{"formula": "clean (100) face of TiN versus amorphous Si3N4 carrying 4.3 NH2 and 4.3 NH groups per square nanometer", "case": "initial uptake of RuO4 after the inhibitor N,N-dimethylaniline (100 Pa; a full layer wherever it stays), at 10 Pa precursor", "xc": "transition-state theory on optB88-vdW//r²SCAN+rVV10 (no better than guessing on published processes)", "remark": "r2SCAN+rVV10 missed its lab check on sticking probabilities; first steps on ideal surfaces, not a film's selectivity; one patch of a glass that a learned potential made; the limits are for a further step that takes 1 s or no time; the slab has a lower form; this approach missed its lab check on selectivity", "lower limit of log10 of the uptake rate on TiN(100) over that on Si3N4 at 350 °C": 6.7, "upper bound on log10(r_TiN(100)/r_Si3N4) at 350 °C": 8.4}